Compound, Case, Functional, Remark, Result
amorphous In-Ga-O with In:Ga = 1:5, "O atom (bonded to 3 Ga; 2.74 Å from the defect) at an O vacancy holding one H (charge -1; as H on metal; the missing O was bonded to 1 In and 2 Ga; nearest metals Ga at 1.6 Å, Ga at 2.0 Å, In at 2.2 Å, Ga at 3.3 Å and Ga at 3.3 Å)", LAK on r²SCAN geometries, "such values missed their lab check; a learned potential made the glass; metals trap two of the electrons, and in HSE06 such forms are almost never as stable as charge +1", ¹⁷O quadrupolar coupling constant C_Q 4.25 MHz
cubic Y2O3, "complex of Y-site Si and Y-site Ge, q = +1, S = 1/2, 6-fold and 6-fold coordinated Y sites with mean O–Y distances of 2.28 and 2.28 Å, approximate C1 symmetry", DD-PBE0 on HSE06 geometries, this charge is never the stable one, total germanium spin population 0.50 electrons; total oxygen spin population 0.47 electrons; total silicon spin population 0.00 electrons; total yttrium spin population 0.03 electrons
H_i in a-SnO2, "N = 156 atoms, sample 5", r²SCAN + transition-state theory, "a learned potential made the glass; the activation energy is too high, to judge by measurements on In-Ga-Zn oxides", "common logarithm of the defect's diffusion coefficient in cm² s⁻¹, charge state +1, 100 °C -14.9; common logarithm of the defect's diffusion coefficient in cm² s⁻¹, charge state +1, 200 °C -12.2; common logarithm of the defect's diffusion coefficient in cm² s⁻¹, charge state +1, 300 °C -10.4; common logarithm of the defect's diffusion coefficient in cm² s⁻¹, charge state +1, 400 °C -9.2"
amorphous In-La-O (In:La = 5:1), -, HSE06, a learned potential made the glass; not checked against measurements, average effective electron mass 0.272 m0
N vacancy with added O near the interface of SiO2 on Si3N4 (model 2), 0.0 Å into the a-Si3N4 from interface 1, HSE06, one site in one model; this method missed its lab check, Fermi level above the amorphous Si3N4 VBM at which charge states +1 and 0 have equal formation energy 1.99 eV; Fermi level above the amorphous Si3N4 VBM at which charge states 0 and -1 have equal formation energy 2.86 eV
insertion AlH(CH3)2(g) + SiHCl(g) → AlH(SiHClCH3)(CH3)(g), -, CCSD(T)//ωB97X-D3(BJ), an atom bridges the metal and another atom in the product, enthalpy of reaction at 298 K -184.8 kJ/mol
a-La2Si2O7, "reaction Si-O + H2 → Si-H + H-O of one molecule with one Si-O bond, single site chosen for a low-energy product: bond length 1.64 Å, Si under attack bound to 4 O, departing O bound to 1 Si and 2 La with angles of 96° and 108° to that bond", rev-vdW-DF2 on r²SCAN+rVV10 geometries, the same calculation in r2SCAN+rVV10 missed its lab check on reaction energies; a learned potential made the glass; other bonds change too; the search is unsure in glasses with a metal, "energy change on reaction, starting from the free gas and the gas-free glass (negative when favoured) 0.38 eV"
amorphous Ga-Zn oxide (Ga:Zn = 1:2), "O atom (bonded to 1 Ga and 3 Zn; 2.96 Å from the defect) at an O vacancy holding one H (charge +1; as H on metal; the missing O was bonded to 1 Ga and 2 Zn; nearest metals Ga at 1.7 Å, Zn at 2.0 Å, Zn at 2.1 Å, Ga at 3.0 Å and Zn at 3.4 Å)", r2SCAN, "not checked against measurements; a learned potential made the glass; without the cell's charged background, about 0.2 eV higher per unit of positive charge; with the core hole its sign may differ", initial-state chemical shift of the O 1s binding energy from its mean in the defect-free film 0.88 eV; initial-state oxygen 1s core-electron binding energy minus that of the same atom without the defect 0.45 eV
5-atom Nb cluster on clean W2N(001) in the tetragonal β-Mo2N structure type, "lowest-energy isomer identified, without surface reaction", r²SCAN+rVV10, "this method missed its lab check; rests on an intact structure that is metastable against reacting with the surface; the program warned about an electronic state; the slab's magnetism may be an artefact; the surface is metastable, as it has a lower form", detachment energy of one atom to an isolated adatom 0.75 eV
amorphous In-Ga-Zn-O (In:Ga:Zn = 3:2:1), "Ga atom (bonded to 3 O and 1 H; to 4 O without the defect; 1.68 Å from the defect) at an O vacancy holding one H (charge -1; as H on metal; the missing O was bonded to 2 In and 2 Ga; nearest metals Ga at 1.7 Å, Ga at 1.9 Å, In at 2.9 Å, In at 3.4 Å and In at 3.4 Å)", HSE06 on r²SCAN geometries, "such values missed their lab check; a learned potential made the glass; it may ionize in a larger cell; metals trap two of the electrons, and in HSE06 such forms are almost never as stable as charge +1; includes a lasting rearrangement of the glass", quadrupole interaction constant C_Q of the ⁷¹Ga nucleus -24.6 MHz
amorphous Si3N4 with 4.3 NH2 and 4.3 NH per nm², "band of the antisymmetric N-H stretch of NH2 bonded to Si (the lower in wavenumber of 2 such; one mode per cell) at the reacting site before the step N-H* + SiMe3(NMe2) → N-SiMe3* + HNMe2, 1.2 nm² cell", r²SCAN+rVV10, "not checked against measurements; one small patch, and a learned potential made the glass", I_IR per cell (E ⊥ surface) 0.6 km/mol
Mn at the Σ3 (112)[1-10] symmetric tilt grain boundary in fcc Rh, "substituting for Rh, 1.41 solute atoms per nm²", LDA + Landauer transport, the same calculation in r2SCAN missed its lab check on pure metals' clean boundaries; the solute hardly binds there; the solute's site lies off the boundary plane; what a magnetic solute adds depends strongly on the functional; may not be converged, RA of the spin-up channel alone 0.791 fΩ m²; spin-down specific resistance 0.895 fΩ m²
an adlayer of NH2 on Al/Cu-terminated θ-CuAl2(101), 1.41 nm² cell, RPBE//rev-vdW-DF2, not checked against measurements; the surface itself rearranges, "average formation energy per adsorbed species at 2.8 per square nanometre, relative to NH3 and H2 in the gas phase -0.47 eV; average formation energy per adsorbed species at 4.3 per square nanometre, relative to NH3 and H2 in the gas phase -0.45 eV; average formation energy per adsorbed species at 5.7 per square nanometre, relative to NH3 and H2 in the gas phase -0.39 eV; average formation energy per adsorbed species at 8.5 per square nanometre, relative to NH3 and H2 in the gas phase -0.22 eV; average formation energy per adsorbed species at 9.9 per square nanometre, relative to NH3 and H2 in the gas phase -0.17 eV"
yttrium aluminum garnet (Y3Al5O12), Y-site Sc, r²SCAN with HSE06 band edges + a polaron self-interaction correction, such peaks were too low in GaN, PL peak position for radiative electron capture by the +1 charge state 3.82 eV
bare (111)-oriented copper surface, "C atom (in a molecule with no bond to the surface; bonded to 2 H and 2 C) of intact adsorbed Si(nPr)Cl3, 1.14 nm⁻² coverage", PBEsol ΔSCF on r²SCAN+rVV10 geometries, "not checked against measurements; at best metastable, as a reacted form is lower", "core-level C 1s binding-energy shift (relative to C bonded to 2 H and 2 C in gaseous Si(nPr)Cl3, after adding the adsorbate-free surface's work function) -1.20 eV"
a free-standing (110) film of 6 cation layers cut from tetragonal (P42/nmc) Hf0.5Zr0.5O2, "indexed on a 3.6 × 3.6 × 5.2 Å cell, Hf and Zr in alternate planes, with 2 × (O added as a peroxide) on each face per 26 Å² cell", one-shot HSE06 on r²SCAN+rVV10 orbitals and geometries, this method missed its lab check; it may have no barrier to the lower form; only metastable; the k-mesh can miss a band edge, "IP (bulk VBM, average of both sides) 9.18 eV"